Computed values

* amorphous In-Ga-Zn oxide (In:Ga:Zn = 1:2:1), O vacancy with two H 2.4 and 2.7 Å away (charge +1; as H2; the missing O was bonded to 1 In, 1 Ga and 1 Zn; the metals nearest to the vacant site are Ga at 2.0 Å, Zn at 2.0 Å, In at 2.9 Å, Ga at 3.1 Å and Ga at 3.2 Å): hybrid DFT (HSE06) (remark: not checked against measurements; a learned potential made the glass) energy relative to the average of the two neighboring charge states (positive if this form is never stable) 1.45 eV
* amorphous Ga-Zn mixed oxide with a molar Ga-to-Zn ratio of 1:1, interstitial H (charge 0; as H on metal; nearest metals Zn at 1.8 Å, Zn at 1.9 Å, Ga at 2.5 Å, Ga at 3.2 Å and Zn at 3.5 Å): hybrid DFT (HSE06) (remark: not checked against measurements; a learned potential made the glass; the structure isn't a minimum in HSE06) energy above the mean of the adjacent charge states, positive if this form is never stable, only the hydride counted at -1 2.31 eV
* a-InGaZnO (In:Ga:Zn = 10:1:1), O vacancy (charge +1; the missing O was bonded to 3 In and 1 Ga; nearest metals Ga at 1.9 Å, In at 2.3 Å, In at 2.5 Å, In at 2.8 Å and In at 3.5 Å): hybrid DFT (HSE06) (remark: not checked against measurements; a learned potential made the glass) energy relative to the average of the two neighboring charge states (positive if this form is never stable) 1.66 eV
* amorphous Ga-Zn mixed oxide with a molar Ga-to-Zn ratio of 1:5, O vacancy holding one H (charge 0; as H on metal; the missing O was bonded to 1 Ga and 2 Zn; nearest metals Zn at 1.6 Å, Ga at 1.9 Å, Zn at 1.9 Å, Zn at 3.1 Å and Zn at 3.5 Å): hybrid DFT (HSE06) (remark: not checked against measurements; a learned potential made the glass; it may ionize in a larger cell) energy relative to the average of the two neighboring charge states (positive if this form is never stable) 0.56 eV
* a-InGaZnO (In:Ga:Zn = 1:3:6), O vacancy holding one H (charge 0; as H on metal; the missing O was bonded to 1 In, 1 Ga and 1 Zn; nearest metals Ga at 2.1 Å, Zn at 2.2 Å, In at 2.2 Å, Zn at 3.3 Å and Zn at 3.5 Å): hybrid DFT (HSE06) (remark: not checked against measurements; a learned potential made the glass; it may ionize in a larger cell) energy relative to the average of the two neighboring charge states (positive if this form is never stable) 0.59 eV
* amorphous InGaZnO4 of low density (4.75 g/cm³), interstitial H (charge 0; as H on metal; nearest metals Zn at 1.7 Å, In at 2.6 Å, In at 2.8 Å, In at 3.0 Å and Ga at 3.2 Å): hybrid DFT (HSE06) (remark: not checked against measurements; a learned potential made the glass; the structure isn't a minimum in HSE06) energy above the mean of the adjacent charge states, positive if this form is never stable, only the hydride counted at -1 2.20 eV
* amorphous In-Ga-Zn oxide (In:Ga:Zn = 5:1:6), interstitial H (charge 0; as H on metal; nearest metals Ga at 1.8 Å, Zn at 2.6 Å, Zn at 2.7 Å, Ga at 2.7 Å and In at 3.1 Å): hybrid DFT (HSE06) (remark: not checked against measurements; a learned potential made the glass) energy above the mean of the adjacent charge states, positive if this form is never stable, only the hydride counted at -1 2.11 eV
* amorphous In-Ga-Zn oxide (In:Ga:Zn = 3:2:1), O vacancy with one H 3.3 Å away (charge 0; as H on metal; the missing O was bonded to 1 Ga and 3 Zn; the metals nearest to the vacant site are Ga at 1.7 Å, In at 1.9 Å, Zn at 2.2 Å, Ga at 3.3 Å and In at 3.8 Å): hybrid DFT (HSE06) (remark: not checked against measurements; a learned potential made the glass) energy relative to the average of the two neighboring charge states (positive if this form is never stable) 1.12 eV